amorphous hydrogenated silicon with 10 at.% hydrogen content (simulated as H12Si108), reaction Si-Si + H2S → Si-SH + H-Si of one molecule with one Si-Si bond, at one 2.36 Å bond picked as typical, with the attacked Si bonded to 4 Si, and the leaving Si to 4 Si at angles of 88°, 102° and 111° to the bond, with the molecule beside it, before it reacts / r2SCAN+rVV10 (remark: a learned potential made the glass; other bonds change too) / distance between the attacked and leaving Si atoms 2.38 angstrom / d(Si–S) between the attacked atom and the S from the molecule 2.98 angstrom / d(S_molecule–H_transferred) 1.38 angstrom / distance between the leaving Si and the transferred H 2.56 angstrom